Simulation summary

Formula  Symmetry  System  Functional  Remark  Result
ferroelectric lithium tantalate  -  Br_{O} defect, in the growth that favours it most, with chemical potentials relative to the elements of -1.73 eV for Br and -4.2 eV for O  r2SCAN with HSE06 band edges  not checked against measurements  E_f(q = +4, EF = E_VBM) -4.61 eV; E_f(q = +3, EF = E_VBM) -3.90 eV; E_f(q = +2, EF = E_VBM) -2.33 eV; E_f(q = +1, EF = E_VBM) -1.16 eV; formation energy ΔEf with the Fermi level at the center of the bandgap 1.56 eV
rhombohedral yttrium oxyfluoride  R-3m  Co_{Y} defect, in the growth that favours it most, with chemical potentials relative to the elements of -1.77 eV for Co and -8.27 eV for Y  r2SCAN with HSE06 band edges  an unsure finite-size correction; not checked against measurements  E_f(q = -4, EF = E_VBM) 22.78 eV
ordered In0.25Al0.75P  P-43m  Na_{Al} defect, an ordered alloy, in the growth that favours it most, with chemical potentials relative to the elements of -0.77 eV for Na and -1.24 eV for Al  r2SCAN with HSE06 band edges  the defect may not keep this charge in a larger cell; not checked against measurements  E_f(q = +3, EF = E_VBM) 3.09 eV; E_f(q = +2, EF = E_VBM) 3.16 eV
rhombohedral bismuth(III) selenide  -  Y_{Bi} defect, in the growth that favours it most, with chemical potentials relative to the elements of -4.39 eV for Y and 0 eV for Bi  r2SCAN+rVV10 with HSE06 band edges  not checked against measurements  E_f(q = +2, EF = E_VBM) 0.99 eV; E_f(q = 0, EF = E_VBM) 0.17 eV; formation energy ΔEf with the Fermi level at the center of the bandgap 0.17 eV